Calculated properties

| Compound | Space group | System | Functional | Remark | Result |
|---|---|---|---|---|---|
| cubic RuNiCoGa | F4̄3m | - | PBEsol+DMFT | - | largest lasting moment of a d shell in the paramagnet 0.581 μB; largest instantaneous moment of a d shell 1.542 μB; mass enhancement of the quasiparticles 1.717 |
| cubic CaTiIrAl | F4̄3m | - | PBEsol+DMFT | - | largest lasting moment of a d shell in the paramagnet 0.042 μB; largest instantaneous moment of a d shell 1.660 μB |
| SrCuMnGe2 | F222 | I-4m2 order | PBEsol+DMFT | - | largest lasting moment of a d shell in the paramagnet 3.125 μB; largest instantaneous moment of a d shell 3.358 μB |
| orthorhombic WMoAuAl₅ | Pmm2 | - | PBEsol+DMFT | - | largest lasting moment of a d shell in the paramagnet 0.093 μB; largest instantaneous moment of a d shell 1.674 μB; mass enhancement of the quasiparticles 1.052 |
| tetragonal perovskite KMnF₃ | I4/mcm | - | PBEsol+DMFT | not the ground state | largest lasting moment of a d shell in the paramagnet 4.911 μB; largest instantaneous moment of a d shell 4.920 μB |
| hexagonal Ni₂SnSb | P6̄m2 | (112̄0)-plane biaxial strain: +0.75% | PBEsol+DMFT | - | largest lasting moment of a d shell in the paramagnet 0.053 μB; largest instantaneous moment of a d shell 0.964 μB; mass enhancement of the quasiparticles 1.237 |
| Nb5Se2 | I4/mmm | - | PBEsol+DMFT | - | largest lasting moment of a d shell in the paramagnet 0.131 μB; largest instantaneous moment of a d shell 1.736 μB; mass enhancement of the quasiparticles 1.116 |
| tetragonal ZrFeZn₅ | P4/mmm | - | PBEsol+DMFT | - | largest lasting moment of a d shell in the paramagnet 1.720 μB; largest instantaneous moment of a d shell 2.166 μB; mass enhancement of the quasiparticles 3.411 |
| PtMn | P4/mmm | +2.25% uniaxial strain along [100], other dimensions held | PBEsol+DMFT | - | largest lasting moment of a d shell in the paramagnet 3.819 μB; largest instantaneous moment of a d shell 3.939 μB |
| Na2LiMnH6 | P-3m1 | - | PBEsol+DMFT | - | largest lasting moment of a d shell in the paramagnet 2.209 μB; largest instantaneous moment of a d shell 2.490 μB |
| orthorhombic TaNi₂B₄ | Immm | under 4.5 GPa | PBEsol+DMFT | - | largest lasting moment of a d shell in the paramagnet 0.059 μB; largest instantaneous moment of a d shell 1.056 μB; mass enhancement of the quasiparticles 1.173 |
| trigonal Pd₂TeSe₆ | P3̄1m | - | PBEsol+DMFT | - | largest lasting moment of a d shell in the paramagnet 0.066 μB; largest instantaneous moment of a d shell 0.931 μB; mass enhancement of the quasiparticles 1.042 |